Simulation summary

V_Pd^{0} in atokite (Pd3Sn) (Pd-rich) was studied in r2SCAN, where its formation energy equals 1.24 eV.
Al diffusing interstitially in β-gallium oxide (q = +3) was studied in r2SCAN, where its migration barrier (along [0 0 1]) equals 0.75 eV and its upper bound on the migration barrier (in all three dimensions) equals 1.31 eV.
Within r2SCAN, the (10-10) surface plane of Mo3O12Rb2Se (space group No. 173) (outermost layer O (out of MoO4), subsurface half a plane of Se, O, MoO3 (out of MoO4) and MoO2) is found to have a tensile surface stress averaged over directions of 0.6 N/m.
Within HSE06, Pt2S6Te (space group No. 162) is found to have a theoretical layer band gap of 1.27 eV.
Within r2SCAN, the (010) surface plane of RhZnZr (space group No. 63) (outermost layer half a plane of Zn, subsurface Rh) is found to have a work function of 4.26 eV.
Within r2SCAN with HSE06 band edges, K vacancy in KBH4 (space group P42/nmc) is found to have a transition level above valence band (+1/-1) of 2.87 eV and a transition level below conduction band (+1/-1) of 4.53 eV.
V_Te in AsInTeZn (space group No. 160) was studied in r2SCAN+rVV10 with HSE06 band edges (remark: further charges may be stable), where its zero phonon line (electron capture at charge +1) equals 0.56 eV, its relaxation energy (electron capture at charge +1) equals 0.68 eV, its mean phonon energy (electron capture at charge +1) equals 12 meV, its lower bound on the Huang Rhys factor (electron capture at charge +1) equals 59.0 and its classical barrier to nonradiative capture (electron capture at charge +1) equals 0.01 eV.
The (021) surface of YPdSi (space group Pmmn) (ending in Y4Pd2Si2 over Pd) was studied in r2SCAN, where its surface energy equals 1.23 J/m².
V_O in MgO6Pt3 (space group No. 65) (site 8p at 0.21 0.37 0) was studied in r2SCAN with HSE06 band edges, where its zero phonon line (electron capture at charge 0) equals 0.79 eV, its relaxation energy (electron capture at charge 0) equals 0.18 eV, its mean phonon energy (electron capture at charge 0) equals 45 meV, its lower bound on the Huang Rhys factor (electron capture at charge 0) equals 4.1, its classical barrier to nonradiative capture (electron capture at charge 0) equals 0.51 eV and its emission peak if radiative (electron capture at charge 0) equals 0.61 eV.
The (001) surface of Ca5Ag4Zn (space group P4/mmm) (ending in Ca over Zn and, on the other side, ending in Ag over Ca, Ag, Ca, Ag, Ca and Ag) was studied in r2SCAN, where its mean surface energy equals 0.77 J/m² and its mean tensile surface stress averaged over directions equals 0.2 N/m.
The (001) surface plane of SrZn5 (space group No. 62) (outermost layer Zn, subsurface Zn and SrZn2) was studied in r2SCAN, where its work function equals 3.43 eV.
K_Ba in Al4Ba3O9 (space group No. 2) (site 2i at 0.3 0.22 0.46) was studied in r2SCAN with HSE06 band edges (remark: further charges may be stable), where its transition level above valence band (0/-1) equals 1.66 eV and its transition level below conduction band (0/-1) equals 3.76 eV.